Relaxed structures from a DFT study of Al on Ti's site next to Ga on Ti's site in TiO2 (P42/mnm)

They can include metastable forms, forms that only their symmetry keeps from distorting, and reference structures, such as a clean host or a free molecule. Many lattices were held, and may come from another functional. Learned potentials proposed many of the starting structures, and made any amorphous part.

A supercell with the defect (1 Al, 1 Ga, 96 O and 46 Ti atoms, charge -2), relaxed in r2SCAN:
144
Lattice="0 9.1924 8.8595 9.1924 0 -8.8595 0 9.1924 -8.8595" pbc="T T T"
O 7.788 7.788 -14.763
Ga 9.188 9.19 -14.802
O 8.284 10.102 -13.28
Ti 6.944 11.466 -13.301
O 7.789 7.79 -11.812
Ti 4.604 9.202 -11.812
Ti 9.177 9.182 -11.833
O 5.991 10.591 -11.809
O 7.794 12.396 -11.805
Ti 9.188 13.785 -11.813
Ti 6.886 6.887 -10.35
O 8.293 5.496 -10.339
O 5.494 8.293 -10.338
O 3.698 10.089 -10.335
O 8.292 10.091 -10.336
Ti 6.866 11.502 -10.336
O 5.497 12.887 -10.331
O 8.299 14.688 -10.335
O 7.795 3.205 -8.868
Ti 9.18 4.592 -8.86
O 6.001 6.002 -8.86
O 3.201 7.791 -8.867
O 7.793 7.794 -8.86
Al 0.004 9.195 -8.851
Ti 4.577 9.171 -8.86
O 5.993 10.586 -8.858
O 7.793 12.387 -8.857
Ti 4.597 4.594 -8.826
O 8.299 0.896 -7.447
Ti 6.996 2.209 -7.386
O 5.493 3.7 -7.383
O 3.699 5.491 -7.383
O 8.294 5.498 -7.381
Ti 6.901 6.905 -7.385
Ti 2.195 6.982 -7.386
O 0.893 8.297 -7.446
O 5.494 8.293 -7.381
O 3.697 10.085 -7.385
O 8.291 10.091 -7.38
Ti 2.252 11.449 -7.397
Ti 6.903 11.466 -7.386
O 5.495 12.888 -7.384
O 8.299 14.684 -7.386
Ti 6.939 16.129 -7.388
O 6.007 1.389 -5.907
O 3.191 3.191 -5.904
O 7.808 3.191 -5.908
Ti 4.594 4.597 -5.947
O 1.385 6.003 -5.905
O 6.001 6.001 -5.905
O 3.186 7.805 -5.908
O 7.794 7.795 -5.904
Ti 4.592 9.194 -5.908
Ti 9.187 9.19 -5.869
O 1.399 10.592 -5.907
O 5.993 10.587 -5.905
O 3.192 12.385 -5.909
O 7.796 12.389 -5.906
Ti 4.579 13.771 -5.906
Ti 9.187 13.784 -5.907
O 5.998 15.19 -5.914
Ti 2.277 11.47 -4.452
Ti 6.886 16.078 -4.461
O 3.703 0.903 -4.431
Ti 2.308 2.308 -4.417
O 0.901 3.701 -4.43
O 5.497 3.698 -4.427
O 3.696 5.497 -4.427
O 8.292 5.493 -4.431
Ti 2.259 6.937 -4.441
Ti 6.878 6.879 -4.416
O 0.907 8.284 -4.42
O 5.491 8.291 -4.432
O 3.7 10.089 -4.428
O 8.295 10.091 -4.418
Ti 6.875 11.514 -4.422
O 0.897 12.894 -4.429
O 5.498 12.885 -4.431
O 3.695 14.692 -4.432
O 8.292 14.68 -4.428
Ti 2.333 16.077 -4.423
O 5.489 17.485 -4.427
Ti 0.007 4.601 -2.953
Ti 4.598 4.6 -3.008
O 7.797 7.796 -2.957
Ti 4.591 9.182 -2.953
O 1.399 10.591 -2.951
O 6 10.583 -2.954
O 3.194 12.386 -2.958
O 7.802 12.384 -2.953
O 1.392 15.192 -2.957
O 5.994 15.186 -2.956
O 3.192 16.994 -2.95
O 3.195 3.195 -2.947
O 1.397 5.99 -2.948
O 6.001 6 -2.946
O 3.203 7.793 -2.947
Ti 4.592 13.782 -2.891
O 0.896 3.7 -1.475
O 3.695 5.498 -1.472
Ti 2.314 6.871 -1.476
Ti 6.931 6.928 -1.453
O 0.898 8.292 -1.477
O 5.498 8.298 -1.476
O 3.697 10.09 -1.479
Ti 6.944 11.434 -1.474
Ti 2.307 11.497 -1.491
O 0.898 12.887 -1.479
O 5.497 12.886 -1.479
O 3.693 14.688 -1.479
Ti 2.239 16.125 -1.473
Ti 2.289 2.291 -1.445
O 8.306 10.08 -1.434
O 0.888 17.495 -1.434
O 1.38 1.38 -0.005
O 3.188 3.189 0.001
Ti 4.613 4.613 -0.001
O 1.397 5.997 0.003
O 6.007 6.006 -0.003
O 3.198 7.797 0.001
O 7.817 7.817 -0.002
Ti 0.004 9.194 -0.017
Ti 4.606 9.203 -0.001
O 1.398 10.59 0.001
O 5.989 10.591 -0.007
O 3.19 12.382 0
Ti 0 13.782 0
O 1.395 15.177 -0.008
O 0.893 3.701 1.474
O 3.698 5.497 1.475
Ti 2.288 6.917 1.473
O 0.902 8.293 1.48
O 5.495 8.3 1.473
O 3.699 10.092 1.478
Ti 2.291 11.482 1.479
O 0.898 12.887 1.479
Ti 0.015 4.611 2.952
O 1.399 5.998 2.954
O 3.2 7.799 2.954
Ti 4.608 9.202 2.952
O 1.398 10.591 2.956
O 0.9 8.296 4.442
Ti 0.013 9.199 5.947
O 1.399 10.591 5.905
